r²SCAN run on zircon-type ZrSiO4, neutral missing zirconium atom (v_Zr), Zr-rich finished: formation enthalpy = 19.92 eV
HSE06 run on Ba3P6O6N8 [P-3, trigonal], nitrogen-on-oxygen antisite (N_O) finished: donor level (+/0) above Ev = 0.06 eV, donor level (+/0) below Ec = 5.97 eV, acceptor level (0/−) above Ev = 1.33 eV, acceptor level (0/−) below Ec = 4.69 eV
r²SCAN run on TaInSr2O6 [P21/c, monoclinic], (001) facet, terminated by O over 2 Sr, from the bulk band edges finished: valence band maximum below the vacuum level = 4.54 eV
r2SCAN with HSE06 band edges run on α-Zn2BaAs2 [Pnma, orthorhombic], aluminum-for-zinc substitution (Al_Zn), site 4c at 0.05 0.25 0.62, in the growth that favours it most (remark: further charges may be stable) finished: defect formation energy at the valence band maximum (q = +1) = -0.13 eV, defect formation energy at the valence band maximum (q = 0) = 0.64 eV
r²SCAN run on Al4CuPdY2 [Amm2, orthorhombic], (001) facet, terminated by Y over 2 Al and Pd finished: work function Φ = 2.85 eV
HSE06 run on HfMnO3 [R-3, rhombohedral], (10-17) facet, terminated by O over Mn, O and HfO, from the bulk band edges finished: CBM depth below vacuum = 1.68 eV
r2SCAN+rVV10 run on RbLuS2 [R-3m], (0001) surface, ending in half a plane of Rb over S, from the bulk band edges (remark: The ionisation energy lies outside the usual range, so it may be wrong) finished: CBM depth below vacuum = -1.02 eV
HSE06 run on Sr3Si4P6 [P21/m, monoclinic], (001) facet, terminated by 2 P over Sr, from the bulk band edges finished: valence band maximum below the vacuum level = 4.90 eV
r²SCAN run on Hf3.75Sc1.25Ga3 [P63/mcm, hexagonal], random solid solution finished: heat of mixing = 8.8 meV per atom, regular solution parameter Ω = 0.075 eV per shared site, total spin moment per atom = 0.01 μ_B/atom, crystallographic density Dx = 9.82 g cm⁻³, relative excess volume V^E/V_Vegard = -0.5 %
r²SCAN run on NbCuF6 [Fm-3m, cubic], (111) facet, terminated by a half layer of Cu over 3 F, from the bulk band edges finished: CBM depth below vacuum = 4.26 eV
r2SCAN with HSE06 band edges run on Zn3MgO4 [Cm, monoclinic], lithium-for-magnesium substitution (Li_Mg), in the growth that favours it most (remark: further charges may be stable) finished: defect formation energy at the valence band maximum (q = 0) = 1.50 eV, defect formation energy at the valence band maximum (q = -1) = 2.19 eV
r²SCAN run on Sr3Ge2N2 [P21/m, monoclinic], (20-1) facet, terminated by Sr over Sr and Ge finished: change in distance of the outermost Sr atoms from the slab midplane on relaxation = -0.06 Å
r²SCAN run on Pd2SrSb2 [P4/nmm, tetragonal], isolated Al impurity (remark: it replaces Sb; with a chemical potential of -0.63 eV for the replaced atom) finished: solution enthalpy referenced to the pure solute element = -0.84 eV
r²SCAN run on Hf3N4 [C2/m, monoclinic], (001) facet, terminated by N over Hf, from the bulk band edges finished: CBM depth below vacuum = 4.06 eV
HSE06 run on molybdenite (MoS2) [P63/mmc, hexagonal], chlorine-for-sulfur substitution neighboring a missing sulfur atom (Cl_S–v_S) (remark: Cl_S–v_S(+1) has its parts in two layers) finished: binding energy Eb for p-type limit, EF = Ev (positive means attraction) = 0.00 eV
r2SCAN+rVV10 run on CsSeCN [Pnma], (001) surface, ending in Se over Cs finished: surface formation energy = 0.21 J/m2